| compound | symmetry | system | functional | work function [eV] |
|---|---|---|---|---|
| ScO | R-3m | (11-20) surface, 8.2 Å film | DFT (r2SCAN) | 2.71 |
| Cu1 Pt2(100) slab | Cmcm, No. 63 | 3.8 Å thick film | DFT (PBEsol) | 5.31 |
| Al4 Pt2 Rh1 Ru1(110) slab | P4mm, No. 99 | 10.9 Å thick film | AM05 | 4.70 |
| Fe3 Ge2(10-11) slab | R-3m, No. 166 | 12.5 Å thick film | DFT (PBEsol) | 4.68 |